First-principles data

At the HSE06 with spin–orbit coupling level, holes in CaInF₅ (space group C2/c) shows a S (900 K, doping 1e+18 cm⁻³) of 857 μV K⁻¹, a S (900 K, doping 1e+19 cm⁻³) of 659 μV K⁻¹, a S (900 K, doping 1e+20 cm⁻³) of 461 μV K⁻¹ and a S (900 K, doping 1e+21 cm⁻³) of 265 μV K⁻¹.
According to HSE06 with spin–orbit coupling, electrons as charge carriers in AuAsS (space group Pca2₁) has a S (900 K, doping 1e+18 cm⁻³) of -347 μV K⁻¹, a S (900 K, doping 1e+19 cm⁻³) of -411 μV K⁻¹, a S (900 K, doping 1e+20 cm⁻³) of -233 μV K⁻¹ and a S (900 K, doping 1e+21 cm⁻³) of -98 μV K⁻¹.
According to r2SCAN with spin–orbit coupling, holes in Sr2ZnGe2OS6 (space group P-421m) has a S (900 K, doping 1e+18 cm⁻³) of 796 μV K⁻¹, a S (900 K, doping 1e+19 cm⁻³) of 598 μV K⁻¹, a S (900 K, doping 1e+20 cm⁻³) of 400 μV K⁻¹ and a S (900 K, doping 1e+21 cm⁻³) of 201 μV K⁻¹.
At the HSE06 with spin–orbit coupling level, electrons as charge carriers in CdIn₄P₄S (space group R3m) shows a S (900 K, doping 1e+18 cm⁻³) of -354 μV K⁻¹ and a S (900 K, doping 1e+19 cm⁻³) of -173 μV K⁻¹.